Computed values

In the lab, Pb (P63/mmc) shows a bulk modulus of 46.63 GPa (hcp, high-pressure phase, extrapolated to zero pressure, diamond anvil XRD).
Q: What does r2SCAN give for hcp lead (P6_3/mmc) (starting from hexagonal close packing)?
A: The bulk modulus is 45 GPa.